Calculated properties

Task: estimate the r2SCAN meta-GGA result for Mg₂MoO₄(SeO₃) (P2₁, no. 4) (remark: signs depend on the cell's orientation).
Answer: piezoelectric matrix element e14 (stress-charge form) -0.11 C m⁻², piezoelectric matrix element e16 (stress-charge form) 0.03 C m⁻², piezoelectric matrix element e21 (stress-charge form) 0.00 C m⁻², piezoelectric matrix element e22 (stress-charge form) 0.34 C m⁻², piezoelectric matrix element e23 (stress-charge form) 0.12 C m⁻² and piezoelectric matrix element e25 (stress-charge form) -0.11 C m⁻²

Q: What does HSE06 + SOC give for electrons in AgC6F5 (Cmcm)?
A: The thermoelectric power (TEP) at room temperature with doping of 1e+18 per cubic centimetre is -700 μV/K, the thermoelectric power (TEP) at room temperature with doping of 1e+19 per cubic centimetre is -502 μV/K, the thermoelectric power (TEP) at room temperature with doping of 1e+20 per cubic centimetre is -305 μV/K and the thermoelectric power (TEP) at room temperature with doping of 1e+21 per cubic centimetre is -115 μV/K.

Task: estimate the r2SCAN + SOC result for Ba₂MgAsP (Cmc2₁, no. 36).
Answer: intrinsic electrical conductivity in the a direction divided by the relaxation time at 600 K 3.1e-05 ×10¹⁸ per Ω m s, intrinsic electrical conductivity in the a direction divided by the relaxation time at 900 K 0.0039 ×10¹⁸ per Ω m s, undoped electrical conductivity over relaxation time along the b axis at 600 K 9.6e-06 ×10¹⁸ per Ω m s, undoped electrical conductivity over relaxation time along the b axis at 900 K 0.0011 ×10¹⁸ per Ω m s, relaxation-time-normalized electrical conductivity of the undoped crystal parallel to the c axis at 600 K 1.1e-05 ×10¹⁸ per Ω m s and relaxation-time-normalized electrical conductivity of the undoped crystal parallel to the c axis at 900 K 0.0015 ×10¹⁸ per Ω m s

Q: What does DFT (PBEsol) give for Ba₃Sc₂Cr₂As₂O₅ (I4/mmm, no. 139)?
A: The plasma frequency per spin channel is 1.2 eV, the density of states at the Fermi level per spin is 0.25 per eV per atom, the electron–phonon coupling constant λ for each spin channel is 1.19 and the transport electron-phonon coupling constant for each spin channel is 1.12.